Simulation summary

Compound	Symmetry	Method	Result
ordered La$_3$GeTe$_{1.5}$Se$_{0.5}$	C2/m	r²SCAN+rVV10	bare plasma frequency ω$_{pl}$ 3.08 eV; Fermi-surface rms average of v$_F$ 5.58 ×10⁵ m/s; ρ·λ 29.9 ×10⁻¹⁶ Ω m²; ω$_p$,min 2.84 eV; ħω_p (max) 3.21 eV; resistivity–mean free path product along the best axis 27.6 ×10⁻¹⁶ Ω m²
WPd$_4$	R$\bar{3}$m	r2SCAN	bare plasma frequency ω$_{pl}$ 5.84 eV; Fermi-surface rms average of v$_F$ 4.32 ×10⁵ m/s; ρ·λ 7.45 ×10⁻¹⁶ Ω m²; ω$_p$,min 3.59 eV; ħω_p (max) 6.69 eV; resistivity–mean free path product along the best axis 5.73 ×10⁻¹⁶ Ω m²
NbW$_2$Si$_6$	C222	r2SCAN	bare plasma frequency ω$_{pl}$ 2.94 eV; Fermi-surface rms average of v$_F$ 4.59 ×10⁵ m/s; ρ·λ 27.4 ×10⁻¹⁶ Ω m²; ω$_p$,min 2.24 eV; ħω_p (max) 3.96 eV; resistivity–mean free path product along the best axis 14.8 ×10⁻¹⁶ Ω m²
Np2Mo3Si4	P21/c	r2SCAN	bare plasma frequency ω$_{pl}$ 2.02 eV; Fermi-surface rms average of v$_F$ 2.18 ×10⁵ m/s; ρ·λ 28.7 ×10⁻¹⁶ Ω m²; ω$_p$,min 1.79 eV; ħω_p (max) 2.22 eV; resistivity–mean free path product along the best axis 24.7 ×10⁻¹⁶ Ω m²
NiAsP	Pmn2$_1$	r2SCAN	bare plasma frequency ω$_{pl}$ 3.45 eV; Fermi-surface rms average of v$_F$ 4.63 ×10⁵ m/s; ρ·λ 21.3 ×10⁻¹⁶ Ω m²; ω$_p$,min 3.13 eV; ħω_p (max) 3.97 eV; resistivity–mean free path product along the best axis 18.2 ×10⁻¹⁶ Ω m²
CaUPd$_6$	P4/mmm	r2SCAN	bare plasma frequency ω$_{pl}$ 2.96 eV; Fermi-surface rms average of v$_F$ 4.27 ×10⁵ m/s; ρ·λ 25.6 ×10⁻¹⁶ Ω m²; ω$_p$,min 2.16 eV; ħω_p (max) 3.29 eV; resistivity–mean free path product along the best axis 21.8 ×10⁻¹⁶ Ω m²
ScHf5Zr6	Cmmm	r2SCAN	bare plasma frequency ω$_{pl}$ 4.27 eV; Fermi-surface rms average of v$_F$ 3.36 ×10⁵ m/s; ρ·λ 9.91 ×10⁻¹⁶ Ω m²; ω$_p$,min 4.22 eV; ħω_p (max) 4.35 eV; resistivity–mean free path product along the best axis 9.46 ×10⁻¹⁶ Ω m²
PtCuZnAl	F$\bar{4}$3m	r2SCAN	bare plasma frequency ω$_{pl}$ 8.54 eV; Fermi-surface rms average of v$_F$ 12.0 ×10⁵ m/s; ρ·λ 8.19 ×10⁻¹⁶ Ω m²
Ba$_2$AmOsO$_6$	Fm$\bar{3}$m	r2SCAN	bare plasma frequency ω$_{pl}$ 0.56 eV; Fermi-surface rms average of v$_F$ 1.72 ×10⁵ m/s; ρ·λ 302 ×10⁻¹⁶ Ω m²; transport spin polarisation 100 %
ScZrPdIn	P4mm	r2SCAN	bare plasma frequency ω$_{pl}$ 3.97 eV; Fermi-surface rms average of v$_F$ 4.18 ×10⁵ m/s; ρ·λ 13.7 ×10⁻¹⁶ Ω m²; ω$_p$,min 3.88 eV; ħω_p (max) 4.15 eV; resistivity–mean free path product along the best axis 13.6 ×10⁻¹⁶ Ω m²
CaPd6Au6	Immm	r2SCAN	bare plasma frequency ω$_{pl}$ 4.61 eV; Fermi-surface rms average of v$_F$ 5.64 ×10⁵ m/s; ρ·λ 14.4 ×10⁻¹⁶ Ω m²; ω$_p$,min 4.48 eV; ħω_p (max) 4.70 eV; resistivity–mean free path product along the best axis 13.1 ×10⁻¹⁶ Ω m²
Pd$_2$Au$_3$Zn$_4$	C2/m	r2SCAN	bare plasma frequency ω$_{pl}$ 7.15 eV; Fermi-surface rms average of v$_F$ 11.6 ×10⁵ m/s; ρ·λ 11.5 ×10⁻¹⁶ Ω m²; ω$_p$,min 6.15 eV; ħω_p (max) 8.18 eV; resistivity–mean free path product along the best axis 9.00 ×10⁻¹⁶ Ω m²
La$_3$Ir$_4$P$_4$	Immm	r2SCAN	bare plasma frequency ω$_{pl}$ 2.23 eV; Fermi-surface rms average of v$_F$ 3.24 ×10⁵ m/s; ρ·λ 35.1 ×10⁻¹⁶ Ω m²; ω$_p$,min 1.81 eV; ħω_p (max) 2.43 eV; resistivity–mean free path product along the best axis 26.4 ×10⁻¹⁶ Ω m²
V6IrAl	Pm-3	r2SCAN	bare plasma frequency ω$_{pl}$ 3.00 eV; Fermi-surface rms average of v$_F$ 2.30 ×10⁵ m/s; ρ·λ 14.3 ×10⁻¹⁶ Ω m²
SrZnGaAl$_2$	I4mm	r2SCAN	bare plasma frequency ω$_{pl}$ 4.84 eV; Fermi-surface rms average of v$_F$ 9.07 ×10⁵ m/s; ρ·λ 20.0 ×10⁻¹⁶ Ω m²; ω$_p$,min 2.54 eV; ħω_p (max) 5.65 eV; resistivity–mean free path product along the best axis 14.9 ×10⁻¹⁶ Ω m²
Sc$_3$MoC$_3$	Cmcm	r2SCAN	bare plasma frequency ω$_{pl}$ 2.45 eV; Fermi-surface rms average of v$_F$ 2.48 ×10⁵ m/s; ρ·λ 22.5 ×10⁻¹⁶ Ω m²; ω$_p$,min 1.93 eV; ħω_p (max) 3.23 eV; resistivity–mean free path product along the best axis 14.3 ×10⁻¹⁶ Ω m²